First-principles data

BaLaSn in I4/mmm, tetragonal | r2SCAN | magnetic moment per atom: 0.00 μB per atom
Hg4TeSeS2 in I-42m | r²SCAN+rVV10 | magnetic moment per atom: 0.00 μB per atom
Sc5Ir4Si10 in P4/mbm, tetragonal | r2SCAN | magnetic moment per atom: 0.00 μB per atom
Mn3O2(BO3) in Pbam, orthorhombic | r²SCAN+U | magnetic moment per atom: 0.00 μB per atom
Cu10Hg3Zn2Sn5S20 in C2 | r2SCAN | magnetic moment per atom: 0.00 μB per atom
MnZr7(P2O7)8 in P-1, triclinic | PBE0 (remark: the magnetic order is undecided) | magnetic moment per atom: 0.04 μB per atom
LiTlTe2 in I-42d | r²SCAN+rVV10 | magnetic moment per atom: 0.00 μB per atom
MgMoB4 in P6/mmm, hexagonal | r²SCAN+rVV10 | magnetic moment per atom: 0.00 μB per atom